trigonal MgIn$_2$S$_3$ (space group P$\bar{3}$m1), lattice parameters set to MgY$_2$S$_3$ values by PBEsol → average distance from each atom to its closest neighbor 2.659 angstrom, average nearest-neighbor distance at the 6-coordinate In site 2.745 angstrom
Ruddlesden–Popper Sr3Ti2O7 (space group I4/mmm), -4.5% biaxial strain in the (110) plane, other dimensions held by r2SCAN → average distance from each atom to its closest neighbor 2.039 angstrom, shortest Sr–X distance (X in the first shell) 2.324 angstrom, maximum distance from Sr to its first-shell neighbors 2.773 angstrom
pyrochlore In$_2$Ge$_2$O$_7$, +1.5% biaxial (111) strain at constant perpendicular cell length by HSE06 → average distance from each atom to its closest neighbor 1.955 angstrom, shortest Ge–X distance (X in the first shell) 1.881 angstrom, maximum distance from Ge to its first-shell neighbors 1.910 angstrom
hexagonal BaZn$_2$Si (space group P6$_3$/mmc), lattice parameters set to BaLi$_2$Si values by r2SCAN → average distance from each atom to its closest neighbor 2.871 angstrom, average nearest-neighbor distance at the 7-coordinate Zn site 2.921 angstrom
tetragonal CsHBr$_2$ (space group I4/mcm), [110], [001] shear strain component = +0.75% by HSE06 → average distance from each atom to its closest neighbor 2.218 angstrom, shortest Cs–X distance (X in the first shell) 3.775 angstrom, maximum distance from Cs to its first-shell neighbors 3.798 angstrom
hexagonal TiC (space group P$\bar{6}$m2), lattice parameters set to WC values by PBEsol → average distance from each atom to its closest neighbor 2.191 angstrom, average nearest-neighbor distance at the 6-coordinate Ti site 2.191 angstrom
rhombohedral ordered Hf$_{0.2}$Ti$_{0.8}$C (space group R$\bar{3}$m), [11$\bar{2}$0] axis strained by +3%, remaining dimensions unchanged by r2SCAN → average distance from each atom to its closest neighbor 2.192 angstrom, shortest Ti–X distance (X in the first shell) 2.183 angstrom, maximum distance from Ti to its first-shell neighbors 2.222 angstrom
monoclinic Co$_4$Ru$_3$Al (space group Cm), lattice parameters set to Co$_4$Cu$_3$Al values by PBEsol → average distance from each atom to its closest neighbor 2.422 angstrom, average nearest-neighbor distance at the 12-coordinate Ru site 2.539 angstrom
YZn2In (space group Cmcm), on the lattice of YZn2Al by r2SCAN → average distance from each atom to its closest neighbor 2.628 angstrom, average nearest-neighbor distance at the 11-coordinate In site 2.946 angstrom
tetragonal Sr$_2$InBi$_5$ (space group I4/mmm), lattice parameters set to Ca$_2$InBi$_5$ values by PBEsol → average distance from each atom to its closest neighbor 3.449 angstrom, average nearest-neighbor distance at the 12-coordinate Sr site 3.454 angstrom
tetragonal MnIrPt$_6$ (space group I4/mmm), +2.4% biaxial (001) strain at constant perpendicular cell length by r2SCAN → average distance from each atom to its closest neighbor 2.801 angstrom, shortest Pt–X distance (X in the first shell) 2.801 angstrom, maximum distance from Pt to its first-shell neighbors 2.837 angstrom
IrSi2 (space group C2/m), on the lattice of IrGe2 by r2SCAN → average distance from each atom to its closest neighbor 2.499 angstrom, average first-shell bond length around the Si site 2.649 angstrom
monoclinic Sr$_2$CdO$_2$I$_2$ (space group C2/m), lattice parameters set to Sr$_2$ZnO$_2$I$_2$ values by PBEsol → average distance from each atom to its closest neighbor 2.483 angstrom, average nearest-neighbor distance at the 2-coordinate Cd site 2.019 angstrom
cubic perovskite SrSiO$_3$, -1.5% biaxial (001) strain at constant perpendicular cell length by HSE06 → average distance from each atom to its closest neighbor 1.953 angstrom, shortest Si–X distance (X in the first shell) 1.799 angstrom, maximum distance from Si to its first-shell neighbors 1.826 angstrom
cubic Cs$_2$KInF$_6$ (space group Fm$\bar{3}$m), lattice parameters set to Cs$_2$KNiF$_6$ values by r2SCAN → average distance from each atom to its closest neighbor 2.308 angstrom, average nearest-neighbor distance at the 6-coordinate In site 2.052 angstrom
tetragonal AgCrTeF$_2$ (space group P4/mmm), up-up-down magnetic order by PBEsol → average distance from each atom to its closest neighbor 2.278 angstrom
tetragonal Fe$_4$Co$_4$N (space group I4/mmm), [110], [001] shear strain component = +1.2% by PBEsol → average distance from each atom to its closest neighbor 1.998 angstrom, shortest Co–X distance (X in the first shell) 1.837 angstrom, maximum distance from Co to its first-shell neighbors 3.159 angstrom
tetragonal InGa$_2$ (space group I4/mmm), +3% biaxial (001) strain at constant perpendicular cell length by r2SCAN (remark: doubtful: the k-mesh, or the interpolation on it, may be too coarse) → average distance from each atom to its closest neighbor 2.970 angstrom, shortest Ga–X distance (X in the first shell) 2.864 angstrom, maximum distance from Ga to its first-shell neighbors 3.483 angstrom
monoclinic NiAgIr$_3$ (space group Cm), lattice parameters set to NiAgCu$_3$ values by PBEsol → average distance from each atom to its closest neighbor 2.498 angstrom, average nearest-neighbor distance at the 12-coordinate Ir site 2.589 angstrom
tetragonal Sr$_5$Bi$_2$OTe (space group P4/mmm), lattice parameters set to Sr$_5$Bi$_2$OSe values by HSE06 → average distance from each atom to its closest neighbor 2.955 angstrom, average nearest-neighbor distance at the 2-coordinate Te site 3.149 angstrom
rhombohedral Y$_4$CuAg$_2$In (space group R$\bar{3}$m), lattice parameters set to La$_4$CuAg$_2$In values by r2SCAN → average distance from each atom to its closest neighbor 3.176 angstrom, average first-shell bond length around the Y site 3.416 angstrom
tetragonal WB (space group I4$_1$/amd), lattice parameters set to MnB values by r2SCAN → average distance from each atom to its closest neighbor 1.972 angstrom, average nearest-neighbor distance at the 7-coordinate W site 2.190 angstrom
Mg2ZnCoF8 (space group P-1), +1.12% shear strain between [100] and [001] by r2SCAN → average distance from each atom to its closest neighbor 1.984 angstrom, shortest Co–X distance (X in the first shell) 1.991 angstrom, maximum distance from Co to its first-shell neighbors 2.065 angstrom
Ti3NbRu2 (space group P4/mmm), on the lattice of Ti3NbCo2 by PBEsol → average distance from each atom to its closest neighbor 2.610 angstrom, average nearest-neighbor distance at the 13-coordinate Ru site 2.745 angstrom